DFT results

compound & symmetry & system & functional & remark & surface energy γ [J m⁻²] \\
\hline
Fe5Ge (10-12) surface & P-3m1 & - & r2SCAN & - & 2.2 \\
double perovskite barium nickel tungstate (111) surface & - & - & r2SCAN+U & may be polar & 1.7 \\
dolomite CaMg(CO3)2 & R-3 & (10-17) surface & r2SCAN & - & 0.7 \\
W5Ge3 (103) surface & I4/mcm & - & r2SCAN & perhaps lowered by a distortion & 1.2 \\
Re2N (11-20) surface & P-31m & - & r2SCAN & - & 0.1 \\
ZrCoP (210) surface & Pnma & ISPIN = 1 & r2SCAN+rVV10 & - & 2.2 \\
Al2Te2O5(TeO3)2 (10-1) surface & P1 & - & r2SCAN & perhaps lowered by a distortion & 0.6 \\
ScNbPd2Sn2 & R3m & (11-20) surface & r2SCAN & - & 1.7 \\
Mg3In2S6 (02-21) surface & R3 & - & r2SCAN & - & 0.6 \\
monazite-type CaSeO4 & P21/c & (010) surface & r2SCAN & - & 0.4 \\
zinc germanate (11-20) surface & R-3 & - & r2SCAN & - & 1.0 \\
arsenic pentasulfide (511) surface & Fdd2 & - & r2SCAN+rVV10 & perhaps lowered by a distortion & 0.0 \\
Mn3Ga2Al (100) surface & Cmmm & - & r2SCAN & - & 1.5 \\
Ag2Au3Zn3 (103) surface & P4mm & - & r2SCAN & - & 0.9 \\
BaLaCuTe3 & Cmcm & (001) surface & r2SCAN & - & 0.4 \\
Zn3BeO4 (110) surface & I-42m & - & r2SCAN & - & 1.2 \\
Y2MgS3 & P-3m1 & (10-11) surface & r2SCAN & - & 0.8 \\
La2Cu2Sn (110) surface & P4/mbm & - & r2SCAN & - & 1.0 \\
1T-niobium diselenide (0001) surface & - & - & r2SCAN+rVV10 & - & 0.2 \\
KGa3 (101) surface & I-4m2 & - & r2SCAN & may be polar & 0.5 \\
Ni7Pt (100) surface & Fm-3m & - & r2SCAN & - & 2.4 \\
Zn5In2Te8 (301) surface & I-4m2 & - & r2SCAN+rVV10 & may be polar & 0.5 \\
NaAlSi2N4 (102) surface & I-4 & - & r2SCAN & - & 1.8 \\
Ag2HgSnTe4 (105) surface & I-42m & - & r2SCAN & - & 0.3 \\